Calculated properties

Within DFT (r2SCAN), cubic CuNaCs₂F₆ [Fm-3m, cubic] is found to have an enthalpy of formation of -2.57 eV/atom.

Within r2SCAN+rVV10, Cs2LiInBi2 [Ibam] is found to have an enthalpy of formation of -0.58 eV/atom.